PET-OMat-S (machine-learned potential) predicts that the (100) surface of Ti2MoAl3 [Cmmm] (4.1 Å film) has a surface formation energy of 1.5 J/m^2.
HSE06 predicts that a (0001) film of Co$_9$Ta$_2$W (approx. thickness: 12 Å, orientation: {111} (parent cubic basis), substitution: Ru for outermost Co) has a density of states N(E) averaged over approximately E$_F$ ± 0.2 eV of 0.644 states/eV per atom.
GGA-PBEsol gives a (11$\bar{2}$0) slab of hexagonal ordered V$_2$Ge$_{0.5}$Si$_{0.5}$N [#187] (t$_{film}$ = 7.3 Å) a surface formation energy of 2.2 J/m^2.
GGA-PBEsol predicts that hexagonal Rh$_3$Sn [#194] has a density of states N(E) averaged over approximately E$_F$ ± 0.4 eV of 0.886 states/eV per atom.